| Formula | Space group | Case | Functional | Remark | Result |
|---|---|---|---|---|---|
| TaC₂ | No. 191 | - | DFT-HSE06 | - | density of states within about 0.2 eV of the Fermi level 0.364 states/eV per atom; mean Fermi velocity 9.581 10⁵ m/s |
| Rb4K8SbAsBi2 | Imm2 | at 2 GPa | vdW-DF-C09 | doubtful: the gap is so narrow that the bands may be crossed or inverted | theoretical band gap 0.13 eV |
| GeSi₄C₅ | No. 156 | on the lattice of SnSi4C5 | evGW@r2SCAN | - | theoretical band gap 2.71 eV |
| AlCrF₆ | No. 148 | - | MACE-MPA-0 (machine-learned potential) | - | elastic constant C44 61.61 GPa; Poisson's ratio (Hill average) -0.008; longitudinal speed of sound in a polycrystal 5.573 km/s; transverse speed of sound in a polycrystal 3.956 km/s; elastic Debye temperature 546.6 K |
| Au₂RbPSe₄ | No. 23 | +1.5% biaxial strain in the (001) plane | DD-r2SCANH+SOC | - | theoretical smallest direct gap 2.767 eV |
| CaSiCl6 | R-3 | - | PET-MAD-S 1.6 (machine-learned potential) | - | lowest optical phonon at the zone centre (negative if imaginary) 101.6 cm⁻¹ |
| PbBeNa₂P₂ | No. 156 | - | DFT-PBEsol | doubtful | static permittivity 16.4 |
| SrCaTeO5 | Cm | - | WC | doubtful: it includes the strain energy of another functional's geometry | energy of formation -2.16 eV/atom |